When a sheet of AgAuCl4 (C2/c) (2 layers) is calculated with r2SCAN+D3(BJ), the CBM depth below vacuum is 6.1 eV.
When the (110) surface of Pt3Sn4 (C2/m) (8.0 Å film) is calculated with DFT (PBEsol), the density of states within about 0.2 eV of the Fermi energy is 0.490 states/eV per atom.
We ran rMS-RPBEl on Rh and found that its density of states within about 0.4 eV of the Fermi energy is 1.296 states/eV per atom.
We ran TASK on a (110) slab of tetragonal Al2SbBi (I-42d) (17.7-Å-thick slab) and found that its CBM depth below vacuum is 3.6 eV.